With DFT (r2SCAN), we obtain for Mg₅Ag₂ [Ibam, no. 72] a plasma frequency of 6.46 eV, a rms Fermi velocity of 9.49 ×10⁵ m/s, a resistivity times mean free path of 12.1 ×10⁻¹⁶ Ω m², a lowest plasma frequency of 6.23 eV, a highest plasma frequency of 6.73 eV and a resistivity times mean free path along best axis of 11.2 ×10⁻¹⁶ Ω m².